DFT results

* cubic TiTaMn2 [Fm-3m, No. 225]: r²SCAN elastic constant (C11) 382 GPa, elastic constant (C12) 114 GPa, elastic constant (C44) 62.2 GPa